First-principles data

At the HSE06 level, a tin–iron defect pair (SnGa–FeGa) in β-gallia (charge +1, spin 5/2, on the Ga site with 6 O at a mean 2.00 Å and the Ga site with 6 O at a mean 2.00 Å, about C1 symmetry, nucleus: Ga with 4 O at 1.83 to 1.86 Å, 3.26 Å from the atom with the most spin) (remark: the isotropic part lacks core polarization) shows a ⁶⁹Ga principal hyperfine coupling constant (smallest in magnitude) of 3.76 MHz, a middle principal value of A(⁶⁹Ga) by magnitude of 4.39 MHz and a largest-magnitude principal value of the ⁶⁹Ga hyperfine tensor of 6.45 MHz.
At the PBEsol on HSE06 geometries level, substitutional indium on the hafnium site (InHf) in hafnium dioxide (HfO2) (Pca2_1, no. 29) (charge 0, spin 1/2, about C1 symmetry, nucleus: O with 2 Hf at 2.04 to 2.14 Å, 1 O at 2.32 Å and 1 In at 2.47 Å, with the most spin) (remark: a lower, rearranged state exists; the electron may be partly the host's own) shows an a_iso(¹⁷O) of -23.0 MHz, an electron–nuclear dipolar coupling constant T for ¹⁷O (A∥ = A_iso + 2T) of -65.1 MHz, a ¹⁷O quadrupole coupling constant of -7.11 MHz and a spin density integrated over the atom's Voronoi cell of 0.423 electrons.
According to PBEsol ΔSCF on r²SCAN+rVV10 geometries, a surface Cu atom (bonded to H and 9 Cu; level with the adsorbate-free surface's top heavy atom; one of 3 alike) beside reacted SiH3(OH) (split into H3OSi (on Cu) and H (on Cu)) on bare Cu(111) (coverage 1.14 per nm²) (remark: its lab check passed, but had no case like this; other products may be lower) has a Cu 2p3/2 binding energy (referenced to the Fermi level, calibrated to one measured line) of 932.70 eV and an E_B(Cu 2p3/2) − E_B(substrate Cu 2p3/2) of -0.11 eV.
According to r2SCAN, AlSb (space group F-43m) doped with Be to 1.1×10²¹ cm⁻³ (6.25% substitution of Al) (dopants: neutral and periodic, lattice: undoped r2SCAN+rVV10, site symmetry: -43m) (remark: not checked against measurements) has an average Be nearest-neighbor distance of 2.494 angstrom, a shift of Be away from its nominal lattice site of 0.00 angstrom and an average first-shell distance around the replaced atom in the undoped lattice of 2.667 angstrom.